First-principles data

According to DFT-r2SCAN, a Bi atom occupying a Ti lattice site (Bi_Ti) in anatase (titania) (charge -1) (remark: such values missed their lab check, which had only other elements) has a Ti 2p ΔBE (initial state, defective minus perfect crystal, 4-atom average at 3.2 Å from the defect center) of -0.31 eV and a Ti 2p ΔBE (initial state, defective minus perfect crystal, 4-atom average at 3.9 Å from the defect center) of -0.27 eV.